compound, space group, method, result
Pb2Pd3As(100) surface, Cmc2_1, r²SCAN, specific surface energy 0.67 J m-2
In2AlSb3, I-4m2, r²SCAN, cell volume per atom 33.1 Å^3/atom